Calculated properties

SnGe2 in P3m1, neutral Sn vacancy (site 2 of 2), 24-atom cell, Ge-rich by PBE => formation energy 2.44 eV
trigonal Zr2HfCN2 in P3m1, #156, H_i[0], 24-atom supercell, elemental reference states by PET-OMAD-S (machine-learned potential) => formation energy 1.15 eV
monoclinic Zr2Hf3N5 in C2/m, #12, v_N[0] (next to 3 Hf and 3 Zr), 30-atom supercell, elemental reference states by revPBE (remark: doubtful: it includes the strain energy of another functional's geometry) => formation energy 2.76 eV
trigonal AlGaP2 in P3m1, #156, P_Al[0], 36-atom supercell, elemental reference states by MACE-MPA-0 (machine-learned potential) => formation energy 2.54 eV
trigonal Ti2ZrSr3O9 in P-3m1, #164, v_Sr[0] (site 2 of 2), 30-atom supercell, elemental reference states by LDA => formation energy 9.27 eV
tetragonal ZrHf3O8 in I-42m, #121, v_O[0] (next to 2 Hf), 24-atom supercell, elemental reference states by BLYP => formation energy 6.22 eV
Ge5SiN8 in Pm, neutral N vacancy (site 3 of 8), 28-atom cell, from the pure elements by MACE-MPA-0 (machine-learned potential) => formation energy 2.00 eV
Cd2AsPSe6, neutral Se-on-Cd antisite (site 2 of 2) in a sheet, 30-atom cell, from the pure elements by PBEsol => formation energy 2.47 eV
3R-tungsten disulphide in R3m, #160, S_W[0], 36-atom supercell, W-rich conditions by PBE+D3(BJ) => formation energy 7.16 eV
monoclinic Al2In3P2As3 in Cm, #8, v_As[0] (site 2 of 3), 30-atom supercell, elemental reference states by r²SCAN (remark: doubtful) => formation energy 4.18 eV
cubic Co2Hf in Fd-3m, #227, v_Co[0], 24-atom supercell, Hf-rich conditions by PET-OMat-S (machine-learned potential) => formation energy 1.51 eV
aluminum nitride (AlN), v_Al[0], 36-atom supercell, Al-rich conditions by PBE (remark: doubtful: it includes the strain energy of another functional's geometry) => formation energy 9.16 eV
C14 Al2Hf, Hf_Al[0] (site 1 of 2), 36-atom supercell, Al-rich conditions by PBE => formation energy 3.05 eV
monoclinic Al4SiO8 in C2/m, #12, O_i[0], 26-atom supercell, elemental reference states by PBE => formation energy 2.25 eV
TiSnS3Se in P3m1, neutral Sn-on-Ti antisite, 24-atom cell, from the pure elements by r2SCAN+D3(BJ) => formation energy 3.19 eV
IrCoAl2 in P4/mmm, neutral Ir-on-Co antisite, 32-atom cell, from the pure elements by PET-OMat-S (machine-learned potential) => formation energy -0.63 eV